DFT (r2SCAN) run on rhombohedral RhV₃Hf₂ in #166, Sc_Hf, site fraction 1/8 finished: energy of substitution = 0.49 eV
DFT (r2SCAN) run on Lu2TaNbO8 in P2, Zr substituting for Lu (site 2 of 2), 1 in 4 finished: total spin magnetic moment of the cell = 1 μ_B, maximum atom-resolved spin moment = 0.202 μ_B
DFT-LDA run on tetragonal Rb₂TeCl₄I₂ in #87 finished: mean atomic volume = 30.5 A^3/atom
r²SCAN+rVV10 run on trigonal PtSrTeO₆ in #149, (112̄0) slab, 10.5 Å slab finished: E_vac − E_VBM = 6.01 eV
DFT (r2SCAN) run on HfGeO4 in P4/nbm, neutral Ge vacancy, 48-atom cell finished: mean outward NN displacement Δr around the defect = -0.005 Å, largest atomic shift in the host crystal = 0.276 Å
hybrid DFT (HSE06) run on trigonal RhRu₂ in #164, (101̄0) slab, 9.3 Å slab finished: density of states within about 0.2 eV of the Fermi energy = 0.913 states/eV per atom
DFT (r2SCAN) run on tetragonal Sn₃Ge₂Si in #119, (100) slab, H-passivated thin film, t = 6.5 Å finished: theoretical band gap = 1.37 eV
DFT (r2SCAN) run on rhombohedral Hf₃N in #167, (101̄0) slab, 8.0 Å slab finished: density of states within about 0.2 eV of the Fermi energy = 0.677 states/eV per atom
rVV10 run on orthorhombic PbInClI₂ in #63 finished: mean atomic volume = 37.8 A^3/atom
DFT (r2SCAN) run on HfSn4S9Se, sheet finished: E_vac − E_CBM = 5.60 eV
PET-OMat-S (machine-learned potential) run on Hf5ZrFe8In2 in C2/m finished: mean atomic volume = 15.2 A^3/atom
hybrid DFT (HSE06) run on tetragonal Lu₂Ba₃O₆ in #139, (101) slab, 12.6 Å slab finished: mean NN distance = 2.248 Å, distance between the top and bottom atomic planes of the slab = 12.03 Å, minimum interatomic distance = 2.053 Å
r²SCAN-L run on monoclinic AlGa₂NP₂ in #8, Va_Ga× (site 1 of 4), 36-atom supercell, elemental reference states (remark: doubtful: it includes the strain energy of another functional's geometry) finished: formation energy E_f = 0.97 eV
DFT (r2SCAN) run on HfZr3Ru4Co16 in P-43m finished: theoretical band gap = 0.00 eV
PBE0 run on rhombohedral Zn₄KP₃ in #166, Hg_Zn (4-fold site), site fraction 1/16 finished: theoretical maximum gap around the Fermi energy = 1.548 eV, theoretical HOMO-LUMO gap = 1.548 eV
MACE-MPA-0 (machine-learned potential) run on Ni2Pd2Cu in Cmcm finished: speed of sound (shear waves, polycrystal) = 2.466 km s⁻¹, elastic-constant Debye temperature TD = 349.9 K
DFT (PBEsol) run on tetragonal Cu₂Ti₃ in #139 finished: formation energy = -0.09 eV/atom
DFT (PBEsol) run on Ag2CuSnSe4 in I-4 (remark: without LO-TO splitting) finished: maximum zone-center phonon frequency (no LO-TO splitting) = 217 cm^-1
vdW-DF3-opt1 run on cubic Ru₇Sc₄Ge₆ in #229, Si_Ge, site fraction 1/12 (remark: doubtful: it includes the strain energy of another functional's geometry) finished: energy of substitution = -0.36 eV
HSE06+D3 run on orthorhombic ZnSbI in #63, two-dimensional (2D) nanosheet, 1L finished: E_vac − E_CBM = 3.84 eV
hybrid DFT (HSE06) run on orthorhombic ordered Mg₀.₅Zn₀.₅Te in #62, (001) slab, 11.5 Å slab finished: E_vac − E_CBM = 2.80 eV
HSE12 run on orthorhombic CuPd₄Sr₂Ge₃ in #21 finished: density of states within about 0.4 eV of the Fermi energy = 0.392 states/eV per atom
DFT (PBEsol) run on Rh2Cu5 in C2/c, (001) surface, 10.0 Å film finished: E_vac − EF = 4.52 eV
DFT (PBEsol) run on tetragonal CuMo in #123, (110) slab, 9.0 Å slab finished: surface formation energy = 2.71 J m⁻²